Zr3InN [Pm-3m], -2% uniaxial strain along [001] / DFT-r2SCAN / uniaxial stress (tension positive) 0.034 GPa
Mn₂C [Pnnm], +0.8% uniaxial strain along [010] / SCAN (remark: doubtful) / uniaxial stress (tension positive) 1.637 GPa